Calculated properties

Compound, Space group, Functional, Net magnetic moment [μB per atom]
N2SSr2, #15, DFT-r2SCAN, 0.0
CrHO4Ti, #26, r²SCAN+U, 0.0
N4Ni7Sr3, #71, DFT-r2SCAN, 0.0
Sc6SiTe5, #12, DFT-r2SCAN, 0.1
AgO4Se, #62, DFT-r2SCAN, 0.0
Ti4CrFe3, P4/mmm, DFT-r2SCAN, 0.0
Y11Co4Ga9, Cmmm, DFT-r2SCAN, 0.0
Ni2S2Tl, #139, DFT-r2SCAN, 0.0